First-principles data

monoclinic PdNi₃Pt₂Si₂ [Pm] by DFT-PBEsol -> formation energy -0.5 eV/atom
orthorhombic Sn₃Ge₂C [Imm2] by DFT-PBEsol -> formation energy 0.4 eV/atom
SnBi5 [P-62m] by DFT-PBE -> formation energy 0.1 eV/atom
In4BAsSb4 [R3m] by PET-OMAD-S (machine-learned potential) -> formation energy 0.2 eV/atom